## Pt5 Yb1 [P6/mmm], uniaxial strain ∥ [0001]: +2.4%
DFT-r2SCAN results
uniaxial stress, positive in tension: 7.443 GPa